Q: What does GGA-PBEsol give for disorder due to antisite defects in ScAl (Pm-3m) (long-range order parameter 0.75, where 1 is ordered and 0 random, begun with parallel moments) (remark: relaxed without spin)?
A: The shortest distance from Al to the nearest Al is 2.63 Å, the shortest distance from Al to the nearest Sc is 2.73 Å and the shortest distance from Sc to the nearest Sc is 2.86 Å.